With DFT-PBEsol, we obtain for a C11b MoSi2 bicrystal with P-for-Mo substitution at its (112)[1-10] symmetric tilt boundary (solute coverage 1.22 atoms/nm²) (remark: not checked against measurements) a segregation energy from the same sort of site in bulk MoSi2 (negative if bound) (most stable site) of -2.42 eV.